Computed values

| Compound | Space group | Case | Method | Remark | Result |
|---|---|---|---|---|---|
| MnFeS2 | P-4m2 | -1% biaxial strain in the (001) plane | DFT-LDA | not the ground state; doubtful | energy relative to the unstrained cell 0.930 meV/atom; mean in-plane stress, positive in tension -1.249 GPa |
| CdBi₂S₄ | R3̄m | - | vdW-DF-C09 | - | mean electron mass 0.22 electron masses |
| CaCoIn₂ | Cmcm | - | optPBE-vdW | - | energy of formation -0.2 eV per atom |
| Sc₂CF₂ | R3̄m | - | TASK | - | mean electron mass 0.75 electron masses |
| Ti₂Ta₂Se₇Te | Pm | biaxially strained by -3% in the (001) plane | r²SCAN+D3(BJ) | - | lattice constant a 5.943 Å; lattice constant b 3.421 Å; lattice constant c 12.79 Å; density 7.263 g/cm³; mean distance to the nearest neighbour 2.560 Å; shortest distance from Ta to its first shell of neighbours 2.573 Å |
| Cs₄TlBi₃ | Pmm2 | - | PET-MAD-S 1.6 (machine-learned potential) | - | energy of formation -0.5 eV per atom |
| W₂Mo₂SeTe₇ | P3m1 | +1% uniaxial strain parallel to [11̄00] | TASK | doubtful | hole mass (harmonic mean over directions) 1.293 m_e |
| Mn₂RuC₆As₆ | P3̄1m | - | HSE12s | not the ground state | net moment 0.0 μB per atom |
| Ba₂PdNiSb₂ | P6̄m2 | - | r²SCAN | - | net moment 0.1 μB per atom |
| Cd₃S₂Se | P6₃mc | - | HSE | doubtful: it includes the strain energy of another functional's geometry | energy of formation -0.7 eV per atom |
| AgInSe₂ | Pm | Pm ordered phase, 67% dissimilar pairs | GGA-PBEsol | - | energy relative to the R3m order -54.55 meV/atom |
| NiN₄H₆O₄ | C2/m | - | r²SCAN+rVV10 | - | calculated band gap 1.9 eV |
| Sr₂TeSeV₄O₁₆ | C2/m | +1.5% uniaxial strain parallel to [100] | GGA-PBEsol | - | calculated band gap 1.6 eV |
| CsRb₂BiO₄ | I4̄2m | - | GGA-PBEsol | - | lowest optical phonon at the zone centre (negative if imaginary) -45.73 cm⁻¹ |
| Pb₆Mg₄Se₄TeS₅ | Pm | - | PET-MAD-S 1.6 (machine-learned potential) | - | lowest optical phonon at the zone centre (negative if imaginary) 30.58 cm⁻¹ |
| SrPdCu₄ | P6̄m2 | - | N12 | doubtful: the k-mesh, or the interpolation on it, may be too coarse | density of states within about 0.2 eV of the Fermi level 0.294 states/eV per atom |
| NbAs | Pnma | using the MoAs cell parameters | r²SCAN | doubtful: two programs disagree under PBEsol | extinction coefficient at 589 nm 2.538 |
| SrLaF5 | C2/c | - | PET-MAD-S 1.6 (machine-learned potential) | - | volume 15 Å³ per atom |
| V₆Ru₇ | R3̄m | +1.5% uniaxial strain parallel to [0001] | LAK | - | density of states within about 0.4 eV of the Fermi level 0.994 states/eV per atom |
| Ca4AgPd3Zn2 | C2 | - | r²SCAN | - | volume 22 Å³ per atom |
| Pd2BiTe3 | P-3m1 | - | SG4 | - | energy of formation -0.4 eV per atom |
| Ta2MoS2Se4 | P3m1 | - | r²SCAN+D3(BJ) | - | calculated band gap 0.0 eV |
| In2Ga4AlP7 | R3m | at 3 GPa | HSE | - | volume 21 Å³ per atom |
| SrGa₂ | P6/mmm | under uniaxial strain of +4.5% in the [11̄00] direction, other dimensions fixed | PBEsol+D3(BJ) | doubtful | energy relative to the unstrained cell 17.82 meV/atom |